bare amorphous InGaZnO4, surface Zn atom (bonded to 3 O, and to O of the adsorbate; 1.5 Å below the adsorbate-free surface's top heavy atom) beside intact adsorbed AlMe2(OiPr), coverage 0.86 per nm² | r2SCAN ΔSCF on r2SCAN+rVV10 geometries (remark: its lab check passed, but had no case like this; one small patch, and a learned potential made the glass) | Zn 2p3/2 CLS relative to the substrate component: 0.09 eV | Zn 2p3/2 XPS shift due to initial-state effects, measured from the substrate's own peak: -0.06 eV | final-state contribution to the Zn 2p3/2 core-level shift relative to the substrate peak: 0.15 eV